compound	case	theory	remark	result
amorphous InGaZnO4 of low density (4.75 g/cm³)	O vacancy holding one H (charge 0; as H on metal; the missing O was bonded to 2 In and 1 Ga; nearest metals Ga at 1.7 Å, In at 2.7 Å, Zn at 3.3 Å, Ga at 3.3 Å and In at 3.4 Å)	HSE06 on r²SCAN geometries	not checked against measurements; a learned potential made the glass	standard deviation of the whole ESR pattern from In, Ga and H hyperfine splittings 743.6 mT; standard deviation of the whole ESR pattern from In, Ga and H hyperfine splittings (without the nucleus that adds most) 9.8 mT; participation ratio of the spin (as a share of a cell of about 170 atoms) 0.016
am-Ga2O3	O vacancy (charge +1; the missing O was bonded to 4 Ga; nearest metals Ga at 1.7 Å, Ga at 2.1 Å, Ga at 2.2 Å, Ga at 2.3 Å and Ga at 3.3 Å)	LAK on r²SCAN geometries	not checked against measurements; a learned potential made the glass; this form is never the stable one in HSE06	standard deviation of the whole ESR pattern from In, Ga and H hyperfine splittings 110.7 mT; standard deviation of the whole ESR pattern from In, Ga and H hyperfine splittings (without the nucleus that adds most) 6.9 mT; participation ratio of the spin (as a share of a cell of about 180 atoms) 0.030
amorphous In-Ga mixed oxide with a molar In-to-Ga ratio of 1:5	O vacancy (charge +1; the missing O was bonded to 3 Ga; nearest metals Ga at 1.6 Å, Ga at 1.8 Å, Ga at 2.1 Å, Ga at 3.2 Å and Ga at 3.9 Å)	HSE06 on r²SCAN geometries	not checked against measurements; a learned potential made the glass; this form is never the stable one in HSE06	standard deviation of the whole ESR pattern from In, Ga and H hyperfine splittings 68.7 mT; standard deviation of the whole ESR pattern from In, Ga and H hyperfine splittings (without the nucleus that adds most) 26.0 mT; participation ratio of the spin (as a share of a cell of about 180 atoms) 0.038
amorphous In-Ga-Zn-O (In:Ga:Zn = 5:1:6)	O vacancy (charge +1; the missing O was bonded to 2 In and 2 Zn; nearest metals Zn at 2.0 Å, In at 2.0 Å, In at 2.1 Å, Zn at 2.2 Å and Zn at 3.1 Å)	DFT-r2SCAN	not checked against measurements; a learned potential made the glass; it may ionize in a larger cell; this form is never the stable one in HSE06	standard deviation of the whole ESR pattern from In, Ga and H hyperfine splittings 139.2 mT; standard deviation of the whole ESR pattern from In, Ga and H hyperfine splittings (without the nucleus that adds most) 34.5 mT; participation ratio of the spin (as a share of a cell of about 160 atoms) 0.085